{"formula": "bare NiSi (010) substrate (Pnma axes, b < a, c)", "case": "surface Ni atom (bonded to H and 4 Si, and to Si of the adsorbate; 0.2 Å above the adsorbate-free surface's top heavy atom) beside intact adsorbed SiH3(NEt2), adsorption density 0.89 nm⁻²", "xc": "r2SCAN+rVV10", "remark": "the thin slab distorts; the surface is metastable, as it has a lower form", "r(Ni-H) [Å]": 1.58, "minimum Ni–Si bond length [Å]": 2.25, "longest Ni–Si bond length [Å]": 2.40, "surface–adsorbate Ni–Si bond length [Å]": 2.21}